According to AMSET without the carriers' screening of phonons (r²SCAN's bands fitted to HSE06's, with spin-orbit coupling), half-Heusler LuNiBi in F-43m (temperature: 300, bands: hse06, carriers: holes, doping: 19) has a μ_p at 300 K from AMSET of 817 cm²/Vs, an AMSET hole mobility along the second-best axis at 300 K of 817 cm²/Vs, a POP share of the total hole scattering rate at 300 K (pure crystal) of 91 %, an intrinsic hole–polar-phonon scattering rate at 300 K of 6.4 per ps, a μ_p from AMSET at 300 K and 10¹⁹ holes/cm³ of 475 cm²/Vs and an AMSET-predicted p-type electrical conductivity at a carrier density of 10¹⁹ cm⁻³ and T = 300 K of 915 S/cm.
At the AMSET without the carriers' screening of phonons (r²SCAN's bands fitted to HSE06's, with spin-orbit coupling) level, CdAs2 in Pna21, no. 33 (temperature: 300, bands: hse06, carriers: holes, doping: 19) shows a μ_p at 300 K from AMSET of 76 cm²/Vs, an AMSET hole mobility along the second-best axis at 300 K of 74 cm²/Vs, a POP share of the total hole scattering rate at 300 K (pure crystal) of 90 %, an intrinsic hole–polar-phonon scattering rate at 300 K of 30.8 per ps, a μ_p from AMSET at 300 K and 10¹⁹ holes/cm³ of 49 cm²/Vs and an AMSET-predicted p-type electrical conductivity at a carrier density of 10¹⁹ cm⁻³ and T = 300 K of 78 S/cm. Experiment gives CdAs2 (I4122) a hole mobility of 100 cm²/(V s) (300 K).